Simulation summary

Compound; Space group; Case; Method; Strain energy per atom [meV per atom]; Mean biaxial stress (tension positive) [GPa]
LaYTl2S4; P2/m; +0.8% biaxial strain in the (001) plane; DFT-r2SCAN; 0.972; 0.694